Simulation summary

Crystal	Symmetry	System	Functional	Result
MoSe₂Te₂W	-	neutral W on the Mo site in a sheet, supercell size: 36 atoms	HSE06 hybrid DFT	electron affinity χ 3.7 eV
BaYIn₂ intermetallic	P4/mmm	La on the Ba site, on 1 of 8 sublattice sites	HSE06 hybrid DFT	density of states within about 0.4 eV of the Fermi energy 0.536 states/eV per atom